DFT results

Sr$_{2}$Mn$_{2}$OSe$_{2}$F$_{2}$ [I4/mmm], substitutional arsenic on the selenium site (AsSe), 1 in every 8 substituted; r²SCAN; substitutional energy 1.81 eV
MnAl [P4/mmm], substitutional lead on the aluminum site (PbAl), 1 in every 16 substituted; r²SCAN (remark: doubtful: it includes the strain energy of another functional's geometry); substitutional energy 2.41 eV